Formula & Symmetry & System & Functional & Remark & Result & measured \\
\hline
rhombohedral InBP2(11-20) & R3m & 3.6 Å film & optB86b-vdW & doubtful: it includes the strain energy of another functional's geometry & surface energy σ 0.33 J/m² & - \\
triclinic Sb4SeTe5 & P1 & point defect v_Sb⁰ (site 2 of 4), 30-atom cell, from the pure elements & DFT-PBE & - & defect formation enthalpy ΔH_f 1.53 eV & - \\
hexagonal Al2SeS & P6_3mc & freestanding sheet, 3 layers & PBE+D3 & doubtful & ionisation energy 5.62 eV & - \\
tetragonal Si3C2Ge(100) & I-4m2 & 4.9 Å film & DFT-PBEsol & - & vacuum work function 4.96 eV & - \\
3C-gallium phosphide & - & point defect Se_P, 1 in 16 & PBE+D3(BJ) & - & calculated largest energy gap near the Fermi level 1.432 eV; calculated E_gap (HOMO-LUMO) 0.000 eV & undoped GaP (zincblende, F-43m): band gap 2.27 eV (300 K) \\
orthorhombic ZrTi3N4 & Cmmm & point defect O_N (next to 5 Ti and 1 Zr), 1 in 16 & rSCAN & doubtful: it includes the strain energy of another functional's geometry & substitutional energy -1.77 eV & - \\
InGaAl2N4 & P-42m & neutral In vacancy, 32-atom cell & PBE0@PBE & - & total spin magnetic moment of the cell 3 μ_B; max. atomic spin moment m_s 0.231 μ_B & - \\
MgCdZn2Si2O8 & C2/m & - & PBE+D3(BJ) & doubtful: it includes the strain energy of another functional's geometry & E_f -2.11 eV per atom & - \\